Formula  Case  Functional  Remark  Result
amorphous Sc<sub>2</sub>O<sub>3</sub> network  one He atom, at one cell's bottleneck, in a ring of 5 Sc and 5 O atoms, centred 1.62 Å from the nearest atom of the undisturbed glass, closest contact He to O 2.03 Å, at the transition state  r2SCAN+rVV10  a learned potential made the glass; bonds of the glass change  Bader charge on He -0.05 e; maximum atomic displacement of the glass 0.53 Å; strain energy of the glass network 0.66 eV
HCOO on Ru(0001) with 1.3 dmpd nm⁻² preadsorbed  1.59 nm² cell, dmpd: 2,4-dimethylpentadienyl  optB88-vdW//rev-vdW-DF2  the same calculation in rev-vdW-DF2 missed its lab check on clean surfaces  formation energy w.r.t. H<sub>2</sub>O(g) + CH<sub>4</sub>(g) + H<sub>2</sub>(g) 0.43 eV